With r2SCAN+rVV10, we obtain for a surface Ga atom (bonded to 3 O, and to Co of the adsorbate; 1.9 Å below the adsorbate-free surface's top heavy atom) beside intact adsorbed CoCp(CO)2 on bare a-InGaZnO4 (surface coverage 0.86 nm⁻²) (remark: one small patch, and a learned potential made the glass; a bond of the surface opens) a d_min(Ga–O) of 1.84 Å, a maximum Ga–O bond length of 1.93 Å and a d(Ga–Co_ads) of 2.30 Å. Calculations on Li2Rh3B2 (space group Pbam, orthorhombic) (geometry optimized at the r²SCAN level, axis convention c < a < b) with LAK yield a specific Sharvin conductance, (001) plane of 0.388 ×10¹⁵ S/m², a specific Sharvin conductance, (100) plane of 0.323 ×10¹⁵ S/m², a specific Sharvin conductance, (010) plane of 0.289 ×10¹⁵ S/m², a specific Sharvin conductance, (110) plane of 0.311 ×10¹⁵ S/m², a specific Sharvin conductance, (101) plane of 0.367 ×10¹⁵ S/m² and a specific Sharvin conductance, (011) plane of 0.375 ×10¹⁵ S/m². With r2SCAN+rVV10, we obtain for wurtzite-structure AlN containing 16.7 at.% calcium and 16.7 at.% silicon relative to total cations ((0001) layer biaxially strained by 0%, one Al32Ca8Si8N48 quasirandom cell, no configurational averaging) an average Z*_Born(N) for directions perpendicular to c of -2.61 e and a mean BEC of N along c of -2.70 e. With ωB97X-D3(BJ), we obtain for gaseous Rh(OMe)3⁺ (doublet, cation of: trimethoxorhodium) a distance from central Rh to ligand O of 1.787 Å and an oxygen–rhodium–oxygen angle of 120 degrees.